Crystal & Space group & System & Theory & Calculated smallest direct gap [eV] \\
\hline
carbonyl sulfide & R3m & external pressure of 6 GPa & HSE06+D3 & 5.498 \\